Compound	System	Functional	Remark	ΔE_ads prior to reaction (< 0 when bound) [eV]	Relative energy of the separated products (separated reactants = 0) [eV]	Reaction energy ΔE_r (free reactants to adsorbed products, desorption excluded) [eV]	Desorption energy of the gas-phase product [eV]
Si(111) with a monolayer of H (one on each outermost Si atom)	etch step (*Si)GeHCl2 + H2O(g) → *SiH + GeHCl2(OH)(g) (H2O breaking the last Ge-Si back bond), computational cell spanning 1.15 nm² in the surface plane	r2SCAN+rVV10	not checked against measurements	-0.27	0.27	0.03	0.24